DFT results

The reaction RuO4 → RuO3* + O* at a full inhibitor layer of trimethoxy(propyl)silane (bound by Si(nPr)(OMe)3 → SiC6H15O3* + ½ H2; 1.9 per nm²) on clean (0001) surface of ruthenium (cell footprint 1.57 nm²) was studied in rev-vdW-DF2//r2SCAN+rVV10 (remark: not checked against measurements; its electronic state is in doubt), where its reaction energy (from the separated reactants to the adsorbed products) equals -4.08 eV.

Cleavage on the (211) plane of MgO (space group Fm-3m) (cut between atomic planes 0.86 Å apart, with Mg and O outermost on both sides) was studied in r2SCAN, where its traction (at a rigid opening of 1.05 Å) equals 45.1 GPa, its traction (at a rigid opening of 1.4 Å) equals 36.5 GPa, its traction (at a rigid opening of 1.9 Å) equals 24.0 GPa, its traction (at a rigid opening of 2.6 Å) equals 8.36 GPa and its traction (at a rigid opening of 3.6 Å) equals 1.92 GPa.